According to r²SCAN, monoclinic Mg₃SiS₄Br₂ (P2₁, no. 4) has a computed minimum direct band gap of 4.01 eV. According to r²SCAN, tetragonal NiCo₃Hf₂Si₄ (P4̄m2, no. 115) (without spin polarization) has a volumetric mass density of 8.91 g/cm^3, an E_coh per atom of 5.72 eV atom⁻¹ and a density of states at the Fermi level of 0.60 per eV per atom. According to the learned potential PET-OMATPES, at its own relaxed structure and not DFT's, KBa2CrTe5 (Cmcm) has a volume after relaxation with a machine learning potential of 34.49 Å³/atom, a MLFF-predicted E_form after MLFF relaxation of -1.340 eV atom⁻¹ and a MLIP energy above competing phases (MLIP-relaxed structures) of 52 meV per atom. At the r2SCAN+U level, cubic CrLi₃O₄ (P4̄3m, no. 215) shows an average volume per atom of 16.1 Å³/atom.